Simulation summary

Compound	Space group	System	Functional	Remark	Result
wurtzite GaN	P63mc	vacancy of Ga next to interstitial F, net spin 0 μB at charge -2 and 1 μB at charge -3	DD-r2SCAN	a lower electronic state was found; one charge is never the lowest (negative U); one vibration describes it poorly; from an extrapolated curve; such values missed their lab check	Huang–Rhys factor for lattice relaxation after the charge-state change -2 → -3, evaluated in charge state -3 130
hexagonal VN	P-6m2	one Cl atom captured by the V monovacancy	DFT (r2SCAN)	not checked against measurements; the lowest interstitial has a host atom off its site, which may take a high barrier to reach; in the undisturbed crystal it would dissolve less, bind to vacancies much more strongly and perhaps move faster; the small cell strains the interstitial, raising its energy	common logarithm of the vacancy content per matrix atom that puts half of the Cl in Cl–vacancy complexes at 100 °C -49.0; common logarithm of the vacancy content per matrix atom that puts half of the Cl in Cl–vacancy complexes at 400 °C -27.5; common logarithm of the vacancy content per matrix atom that puts half of the Cl in Cl–vacancy complexes at 800 °C -17.5
a C dangling bond (backed by three Si, a C adatom over a second-layer C) near the interface of SiO2 on the polar faces of 4H-SiC	-	0.5 Å into the amorphous SiO2 from interface 1, the Si face, (0001), of 4H-SiC against SiO2, total charge +1, reaction: among the atoms of C-H + H on an anion, a step that breaks C-H and C-H and forms C-C, Si-C and H-H	hybrid DFT (HSE06)	one path at one site in one model; a more direct path may be much lower; more than one step, with one saddle converged; this method missed its lab check	saddle-point energy relative to the isolated neutral dangling bond, a gas-phase H2 molecule and a hole at the top of the 4H-SiC valence band -1.49 eV
bare Mo(110)	-	C atom (bonded to 3 H and C; one of 4 alike) of intact adsorbed SiH2(NEt2)2, coverage 0.65 per nm²	r2SCAN on r2SCAN+rVV10 geometries	at best metastable, as a reacted form is lower	Bader charge on C in the ground state 0.03 e; final-state partial charge on C from Bader analysis, including the charge of the core hole -1.12 e; extra electrons in the adsorbate's Bader volumes with the core hole relative to the ground state (overestimate of charge transfer) 0.44; range of initial-state C 1s core-level shifts among like atoms (max − min) 0.15 eV
monoclinic ZrO2	P21/c	Rh on Zr's site, charge +2, spin 3/2, about C1 symmetry, nucleus: O with 1 Rh at 1.83 Å and 2 Zr at 2.29 to 2.56 Å, 1.83 Å from the atom with the most spin	r2SCAN on HSE06 geometries	a lower, rearranged state exists; in a test radical the isotropic part was over 25% off the all-electron value	isotropic hyperfine interaction with the oxygen-17 nucleus -22.8 MHz; ¹⁷O dipolar hyperfine coupling T (A∥ = a_iso + 2T) 14.3 MHz
HfZrO4	Pc	substitutional Cr impurity at the Hf site, polar orthorhombic phase, Hf and Zr in alternate (001) planes, charge -1, spin 3/2, about C1 symmetry, nucleus: O with 1 Cr at 2.05 Å, 1 Zr at 2.12 Å and 1 Hf at 2.13 Å, 2.05 Å from the atom with the most spin	PBEsol on HSE06 geometries	the sign means little, as η is near 1	¹⁷O quadrupolar coupling constant C_Q -2.39 MHz
Ta(110) surface, no adsorbates or surface termination groups	-	reaction MoCl4* → MoCl3* + Cl* (further dissociation; following MoCl5 → MoCl4* + Cl*; the grafted Mo is bonded to four Ta of the surface), 1.23 nm² slab cell	transition-state theory on rev-vdW-DF2//r2SCAN+rVV10	not checked against measurements; a lower path may exist; the starting surface has a lower form	decadic logarithm of the kinetic constant for passing over the barrier, k in s⁻¹, at 100 °C 11.7; decadic logarithm of the kinetic constant for passing over the barrier, k in s⁻¹, at 200 °C 12.0; decadic logarithm of the kinetic constant for passing over the barrier, k in s⁻¹, at 300 °C 12.1; decadic logarithm of the kinetic constant for passing over the barrier, k in s⁻¹, at 400 °C 12.2
gaseous SnH3(NMe2)	-	name: (dimethylamido)trihydridotin	binary-encounter-Bethe (BEB) theory on G0W0 levels//ωB97X-D3(BJ)	not checked against measurements	total electron ionization cross section at 70 eV 14.0 Å²; total electron ionization cross section at 100 eV 13.3 Å²; total electron ionization cross section at 200 eV 10.2 Å²; total electron ionization cross section at 500 eV 5.83 Å²; total electron ionization cross section at 1000 eV 3.49 Å²
OH-terminated α-cristobalite SiO2(101) bearing 4.9 single Si–OH groups per square nanometer	-	Cl atom (in Cl2HOV; bonded to V; one of 2 alike) of the adsorbed product of the step O-VCl3* + H2O → O-VCl2(OH)* + HCl (earlier: VCl4 binds at O-H and loses Cl as HCl), coverage = 0.61/nm2	r2SCAN+rVV10	the product may have lower forms	bonded Cl–V distance 2.16 Å; height above the topmost non-hydrogen atom of the adsorbate-free surface 2.3 Å
the reaction CH2CH* → CH2C* + H* on Si/Ti-terminated Ti5Si3(0001)	-	-	harmonic transition-state theory on rev-vdW-DF2	this method missed its lab check on barriers; the program warned about an electronic state	log10 of the forward rate constant in s⁻¹ at 200 °C 5.2; log10 of the forward rate constant in s⁻¹ at 300 °C 6.6; log10 of the forward rate constant in s⁻¹ at 400 °C 7.7
[NbO(C2O4)(OH)(H2O)2](aq) + C2H2O4(aq) = [NbO(C2HO4)(C2O4)(H2O)2](aq) + H2O	-	ligand, in any protonation state: oxalate	DLPNO-CCSD(T)/CBS//B3LYP-D4 plus ωB97M-V/SMD solvation with no outer waters	not checked against measurements, and ωB97M-V/SMD's mean absolute error on binding constants is 9.3 log units	log K_eq at 25 °C 0.9
hydroxylated m-HfO2 (-111) with 2.3/nm² terminal OH and 2.3/nm² bridging OH, subsequently modified by replacing OH with F (3.1/nm²)	-	recoil ejection of Hf from the surface, out-of-plane outward kick to Hf, surface bonds 6 Hf-O and 1 Hf-F, 2.01 Å below the highest atom, 1.31 nm² cell, T 0 K	r2SCAN molecular dynamics	not checked against measurements; may be off, as the trajectory didn't conserve energy well; it passes close to another atom	E_th for ejection of Hf as HfFO(OH) 23.6 eV
amorphous-phase GeO2	-	one Ar atom, at one cell's bottleneck, in a ring of 7 Ge and 7 O atoms, centred 1.51 Å from the nearest atom of the undisturbed glass, closest contact Ar to O 2.69 Å	r2SCAN+rVV10	a learned potential made the glass	length of the jump through the saddle point 4.4 Å; largest net host-atom displacement for the hop across the barrier 0.9 Å; E_m of that single hop from its higher-energy site (coarser settings) 0.67 eV; single-hop migration barrier from the deeper site (coarser settings) 1.07 eV
reaction TiI* → Ti* + I* on Al-terminated Al3Ti(110) precovered with 5.7 Al(CH3) per nm²	-	simulation cell of 1.4 nm² in the surface plane	RPBE//rev-vdW-DF2	this method puts whole depositions too far uphill; the layer rearranges into a lower form than its reference; the layer has a lower arrangement that the search missed; the search may have missed a lower arrangement of the layer	energy change of the surface reaction, each species adsorbed on its own 0.20 eV
aqueous reaction of water with the SiO2 model cluster Si(OH)3-OSi(OH)2F that breaks the Si–O bond	-	+3 explicit H2O, pure H2O, associative	r2SCAN-D4/SMD//B3LYP-D4	this method missed its lab check	activation free energy at 25 °C (largest rise from the reactants or any earlier minimum) 73.0 kJ mol⁻¹; log10(k_Eyring/s⁻¹) per bond at 25 °C in pure water 0.0
amorphous oxide of Ga and Zn in the atomic ratio 1:1	-	Zn atom (bonded to 4 O; 3.84 Å from the defect) at an O vacancy (charge +2; the missing O was bonded to 3 Ga; nearest metals Ga at 1.8 Å, Ga at 1.8 Å, Ga at 2.3 Å, Zn at 3.3 Å and Zn at 3.4 Å)	LAK on r2SCAN geometries	such values missed their lab check; a learned potential made the glass; includes a lasting rearrangement of the glass	⁶⁷Zn quadrupole coupling constant (C_Q) 30.1 MHz
H diffusion along the Σ13 (31-40)[0001] symmetric tilt grain boundary in hcp Ru	-	-	RPBE	the same calculation in r2SCAN missed its lab check	Arrhenius activation energy for diffusion along [0001], including any point-defect formation term 0.20 eV; Arrhenius activation energy for diffusion along [5-720], including any point-defect formation term 0.72 eV; minimum activation energy over directions, referenced to bulk diffusion -0.30 eV; Q_gb,min − Q_bulk + E_seg -0.49 eV
O vacancy in the vicinity of the a-SiO2/a-Al2O3 interface	-	depth 3.2 Å from interface 2 into amorphous Al2O3, site bonded to 3 Al, E_F at VBM(a-Al2O3), relative to gas-phase O2 molecules	HISS	one site in one model; not converged with the cell's size; not checked against measurements	defect formation energy E_f for q = +1 2.87 eV
Pd interface diffusion at the Cu(111) ∥ β-Si3N4(0001) CSL interface	-	lattices matched 9:1 by surface cells, in-plane rotation 0°, Si3N4 lattice strained to fit by -0.3% and -0.3%	RPBE	the same calculation in r2SCAN missed its lab check; an idealized interface; may depend on the cell's width	E_m(Pd_i) along [-101], interstitial or interstitialcy 1.76 eV; E_m(Pd_i) along [1-21], interstitial or interstitialcy 1.76 eV
amorphous oxide of In and Ga in the atomic ratio 1:2	-	O atom (neighbours Ga at 1.91 Å (which has 4 O), Ga at 1.92 Å (4 O), In at 2.26 Å (5 O); 1.64 Å from the defect) at an O vacancy (charge +2; the missing O was bonded to 3 Ga; nearest metals Ga at 1.9 Å, Ga at 2.1 Å, Ga at 2.4 Å, Ga at 3.1 Å and In at 3.3 Å)	HSE06 ΔSCF on r2SCAN geometries	not checked against measurements; a learned potential made the glass; without the cell's charged background, about 0.2 eV higher per unit of positive charge	O 1s XPS binding energy shift vs. the mean over O atoms in the defect-free film 0.84 eV
bare (111)-oriented Ir	-	band of the symmetric C-H stretch of CH3 bonded to Si (2 modes per cell) at the reacting site after the step SiMe3* → SiMe2* + Me* (earlier: SiMe3(NMe2) dissociates at its bond to NMe2), lateral cell size 1.0 nm²	rev-vdW-DF2	not checked against measurements; the product may have lower forms	IR intensity per cell with the field normal to the surface 3.3 km/mol
gas-phase reaction (C5H5)Rh(CH2CHCHCH2) + CH3CH2OH → Rh(CH2CHCHCH2)(CH3CH2O) + cyclopentadiene	-	-	CCSD(T)//ωB97X-D3(BJ)	the same calculation in ωB97M-V missed its lab check on transition metals' reaction enthalpies	heat of reaction ΔH at 298 K 181.1 kJ mol⁻¹
bulk crystalline CuCl	F-43m	etch reaction CuCl(s) + 2 PMe3(g) → CuCl(PMe3)2(g)	ωB97M-V//r2SCAN+rVV10	only r2SCAN+rVV10 has a lab check's verdict	overall energy of reaction per atom etched -0.64 eV
MgO	Fm-3m	F on O's site next to interstitial H, charge +1, spin 1/2, about C3v symmetry, nucleus: O with 1 H at 1.92 Å and 6 Mg at 2.08 to 2.16 Å, 1.92 Å from the atom with the most spin, mean of 3 alike	r2SCAN on HSE06 geometries	this charge is never the stable one; in a test radical the isotropic part was over 25% off the all-electron value	isotropic hyperfine interaction with the oxygen-17 nucleus -82.8 MHz; ¹⁷O dipolar hyperfine coupling T (A∥ = a_iso + 2T) -22.7 MHz
luzonite Ga3AlAs4	P-43m	substitutional Ag impurity at the Al site, alloy with an ordered atomic arrangement	DFT (r2SCAN)	this charge state isn't settled	Q_Bader(Ag), q = 0 0.10 e
clean TiN(100)	-	surface Ti atom (bonded to 5 N, and to Cl of the adsorbate; level with the adsorbate-free surface's top heavy atom; one of 3 alike) beside intact adsorbed WOCl4, coverage = 0.86/nm2	r2SCAN ΔSCF on r2SCAN+rVV10 geometries	its lab check passed, but had no case like this	Ti 2p3/2 core-level shift with respect to the substrate line 0.31 eV; initial-state part of BE(Ti 2p3/2) − BE(substrate Ti 2p3/2) 0.38 eV; Ti 2p3/2 final-state shift vs. the substrate line -0.07 eV
breaking of the Mo-O bond in a cluster model of MoO3, MoO2(OH)-OMoO2OH, on reaction with HF in the aqueous phase	-	pathway with the entering group first bound to the metal, at 1 M etchant with 6 more explicit waters	r2SCAN-D4/SMD//B3LYP-D4	this method missed its lab check; includes the metal's uptake of water; the metal may hold too few waters; forms with a further bridge, which can be much lower, were left out	Gibbs free energy change from the separated reactants to the product complex at 25 °C -5.7 kJ mol⁻¹
amorphous indium gallium zinc oxide with an atomic ratio of In:Ga:Zn = 2:1:3	-	metal with a share of the trapped electrons at an O vacancy (charge 0)	HSE06 ΔSCF on r2SCAN geometries	not checked against measurements; a learned potential made the glass; some sites may ionize in a larger cell; some sites include a lasting rearrangement of the glass	In 3d XPS binding-energy shift from the element's average in the defect-free film (mean over 24 In-occupied sites) -0.49 eV; ΔE_B(In 3d) relative to the In average in the defect-free film (minimum of 24 In sites) -0.91 eV; highest indium 3d binding-energy shift among the 24 sites occupied by indium, with that element's mean in the defect-free film taken as zero 0.01 eV; In 3d binding energy shift scatter (1σ, 24 sites where the selected atom is In) 0.27 eV; In 3d ⟨ΔE_b⟩ over the 4 sites with bonds to 3 O (zero at the mean In binding energy of the film without defects) -0.40 eV; In 3d ⟨ΔE_b⟩ over the 15 sites with bonds to 4 O (zero at the mean In binding energy of the film without defects) -0.46 eV
fragmentation of surface-bound Rh(CH2CHCH2)(CO)2 into surface-bound Rh(CH2CHCH2)(CO) and CO on the (211) face of rhodium initially covered by 7.5 CO/nm²	-	simulation cell of 1.07 nm² in the surface plane	r2SCAN+rVV10//rev-vdW-DF2	the same calculation in rev-vdW-DF2 missed its lab check on clean surfaces' barriers; the slab's lower magnetic state isn't used; it binds differently on the clean surface	transition-state energy relative to that on the clean surface, both referenced to the gas phase 1.94 eV
(001)-oriented polar orthorhombic Hf0.5Zr0.5O2 (space group Pca2_1) between short-circuited titanium-terminated TiN(111) electrodes	-	8 cation planes thick, ordered alloy, rock-salt TiN strained to fit the film, abrupt single-domain model, polarization counted from cubic fluorite, with Ti in place of all the outermost cations at its top interface, polarized toward the top interface	RPBE on r2SCAN+rVV10 geometries	not checked against measurements; sensitive to spin; electrons in the film probably pin an interface's barrier; the film became distorted at an interface; the reference film became distorted at an interface	Φ_n(top interface) − Φ_n(stoichiometric top interface) 0.26 eV
amorphous oxide of Ga and Zn in the atomic ratio 5:1	-	Ga atom (bonded to 4 O at 1.85 to 1.91 Å), quenched structure 6, no defects	r2SCAN with semicore states	such values missed their lab check; a learned potential made the glass	⁷¹Ga NMR quadrupolar coupling parameter C_Q -19.3 MHz
Nb_1 on monolayer MoTe2	-	-	r2SCAN+rVV10	this method missed its lab check on barriers; the adatom is metastable, as it's lower once it enters or rearranges the surface; the program warned about an electronic state	hopping diffusion barrier E_hop along the lowest-barrier direction 0.524 eV